Computed values

r2SCAN run on amorphous gallium zinc oxide with an atomic Ga:Zn ratio of 1:5, Zn atom (bonded to 4 O; 3.90 Å from the defect) at an O vacancy holding one H (charge -1; as H on metal; the missing O was bonded to 4 Zn; nearest metals Zn at 1.7 Å, Zn at 2.1 Å, Zn at 2.2 Å, Zn at 2.7 Å and Ga at 3.1 Å) (remark: not checked against measurements; a learned potential made the glass; it may ionize in a larger cell; metals trap two of the electrons, and in HSE06 such forms are almost never as stable as charge +1; without the cell's charged background, about 0.2 eV higher per unit of positive charge; with the core hole its sign may differ) finished: initial-state Zn 1s core-level shift (CLS) from the mean Zn binding energy in the defect-free film = -0.17 eV, initial-state Zn 1s core-level binding energy shift relative to the same atom in the defect-free structure = 0.06 eV
r2SCAN run on a-InGaZnO4 cooled at a rate of 3 × 10¹² K/s, Zn atom (bonded to 4 O; 3.31 Å from the defect) at an O vacancy (charge +2; the missing O was bonded to 2 In and 1 Ga; nearest metals In at 2.5 Å, In at 2.6 Å, Ga at 2.6 Å, Ga at 3.2 Å and Zn at 3.2 Å) (remark: not checked against measurements; a learned potential made the glass; without the cell's charged background, about 0.2 eV higher per unit of positive charge; with the core hole its sign may differ) finished: initial-state Zn 1s core-level shift (CLS) from the mean Zn binding energy in the defect-free film = 0.12 eV, initial-state Zn 1s core-level binding energy shift relative to the same atom in the defect-free structure = 0.10 eV
r2SCAN run on a-InGaZnO (In:Ga:Zn = 1:3:6), Zn atom (neighbours O at 1.94, 2.05, 2.09, 2.16 and 2.20 Å; nearest metal Zn at 2.75 Å), defect-free, melt-quenched sample 2 (remark: not checked against measurements; a learned potential made the glass) finished: initial-state Zn 1s core-level shift (CLS) from the mean Zn binding energy in the defect-free film = -0.09 eV
r2SCAN run on amorphous indium zinc oxide with an atomic In:Zn ratio of 1:3, Zn atom (bonded to 4 O; to 5 O without the defect; 3.38 Å from the defect) at interstitial H (charge -1; as H on metal; nearest metals Zn at 1.6 Å, Zn at 1.8 Å, In at 2.2 Å, Zn at 2.6 Å and Zn at 3.4 Å) (remark: not checked against measurements; a learned potential made the glass; usually not the lowest form at this charge; includes a lasting rearrangement of the glass; without the cell's charged background, about 0.2 eV higher per unit of positive charge; with the core hole its sign may differ) finished: initial-state Zn 1s core-level shift (CLS) from the mean Zn binding energy in the defect-free film = -0.15 eV, initial-state Zn 1s core-level binding energy shift relative to the same atom in the defect-free structure = -0.15 eV
r2SCAN run on a-InGaZnO (In:Ga:Zn = 1:1:2), Zn atom (bonded to 4 O; 2.58 Å from the defect) at an O vacancy (charge +2; the missing O was bonded to 2 Ga and 1 Zn; nearest metals Zn at 1.9 Å, Ga at 2.2 Å, Zn at 2.5 Å, Zn at 2.6 Å and Ga at 2.9 Å) (remark: not checked against measurements; a learned potential made the glass; includes a lasting rearrangement of the glass; without the cell's charged background, about 0.2 eV higher per unit of positive charge; with the core hole its sign may differ) finished: initial-state Zn 1s core-level shift (CLS) from the mean Zn binding energy in the defect-free film = 0.21 eV, initial-state Zn 1s core-level binding energy shift relative to the same atom in the defect-free structure = 0.41 eV
r2SCAN run on a-InGaZnO (In:Ga:Zn = 1:1:4), Zn atom (bonded to 4 O; 3.23 Å from the defect) at an O vacancy holding two H (charge 0; as two H on metals; the missing O was bonded to 2 Ga and 1 Zn; nearest metals Zn at 1.9 Å, Ga at 1.9 Å, Ga at 2.1 Å, Ga at 3.0 Å and Ga at 3.1 Å) (remark: not checked against measurements; a learned potential made the glass; includes a lasting rearrangement of the glass; with the core hole its sign may differ) finished: initial-state Zn 1s core-level shift (CLS) from the mean Zn binding energy in the defect-free film = 0.20 eV, initial-state Zn 1s core-level binding energy shift relative to the same atom in the defect-free structure = 0.17 eV
r2SCAN run on amorphous Ga-Zn oxide (Ga:Zn = 1:2), Zn atom (bonded to 4 O; 3.67 Å from the defect) at interstitial H (charge -1; as a hydroxyl; nearest metals Zn at 2.3 Å, Zn at 2.4 Å, Ga at 2.6 Å, Ga at 2.6 Å and Ga at 2.9 Å) (remark: not checked against measurements; a learned potential made the glass; metals trap two of the electrons, and in HSE06 such forms are almost never as stable as charge +1; without the cell's charged background, about 0.2 eV higher per unit of positive charge; with the core hole its sign may differ) finished: initial-state Zn 1s core-level shift (CLS) from the mean Zn binding energy in the defect-free film = 0.24 eV, initial-state Zn 1s core-level binding energy shift relative to the same atom in the defect-free structure = -0.04 eV
r2SCAN run on a-InGaZnO (In:Ga:Zn = 4:2:3), Zn atom (bonded to 4 O; 2.80 Å from the defect) at interstitial H (charge +1; as a hydroxyl; nearest metals Zn at 2.4 Å, Zn at 2.5 Å, Ga at 2.6 Å, In at 2.7 Å and In at 2.8 Å) (remark: not checked against measurements; a learned potential made the glass; without the cell's charged background, about 0.2 eV higher per unit of positive charge; with the core hole its sign may differ) finished: initial-state Zn 1s core-level shift (CLS) from the mean Zn binding energy in the defect-free film = 0.06 eV, initial-state Zn 1s core-level binding energy shift relative to the same atom in the defect-free structure = 0.16 eV
r2SCAN run on amorphous indium zinc oxide with an atomic In:Zn ratio of 1:2, Zn atom (bonded to 4 O; 3.86 Å from the defect) at an O vacancy (charge 0; the missing O was bonded to 2 In and 2 Zn; nearest metals In at 2.0 Å, Zn at 2.0 Å, Zn at 2.1 Å, In at 2.4 Å and Zn at 3.4 Å) (remark: not checked against measurements; a learned potential made the glass; it may ionize in a larger cell; with the core hole its sign may differ) finished: initial-state Zn 1s core-level shift (CLS) from the mean Zn binding energy in the defect-free film = -0.06 eV, initial-state Zn 1s core-level binding energy shift relative to the same atom in the defect-free structure = 0.07 eV
r2SCAN run on amorphous In-Ga-Zn oxide (In:Ga:Zn = 3:1:2), Zn atom (neighbours O at 1.93, 1.95 and 2.04 Å; H at 1.63 Å; nearest metal Zn at 2.88 Å; 1.63 Å from the defect) at an O vacancy holding one H (charge -1; as H on metal; the missing O was bonded to 2 In, 1 Ga and 1 Zn; nearest metals Zn at 1.9 Å, Ga at 2.0 Å, In at 2.1 Å, In at 2.4 Å and Ga at 3.4 Å) (remark: not checked against measurements; a learned potential made the glass; it may ionize in a larger cell; metals trap two of the electrons, and in HSE06 such forms are almost never as stable as charge +1; without the cell's charged background, about 0.2 eV higher per unit of positive charge; with the core hole its sign may differ) finished: initial-state Zn 1s core-level shift (CLS) from the mean Zn binding energy in the defect-free film = 0.84 eV, initial-state Zn 1s core-level binding energy shift relative to the same atom in the defect-free structure = 0.42 eV
r2SCAN run on amorphous In-Ga-Zn oxide (In:Ga:Zn = 1:3:2), Zn atom (bonded to 4 O; 2.56 Å from the defect) at interstitial H (charge -1; as a hydroxyl; nearest metals Zn at 2.6 Å, Ga at 2.6 Å, Ga at 2.7 Å, In at 3.3 Å and In at 3.3 Å) (remark: not checked against measurements; a learned potential made the glass; metals trap two of the electrons, and in HSE06 such forms are almost never as stable as charge +1; without the cell's charged background, about 0.2 eV higher per unit of positive charge; with the core hole its sign may differ) finished: initial-state Zn 1s core-level shift (CLS) from the mean Zn binding energy in the defect-free film = 0.28 eV, initial-state Zn 1s core-level binding energy shift relative to the same atom in the defect-free structure = 0.25 eV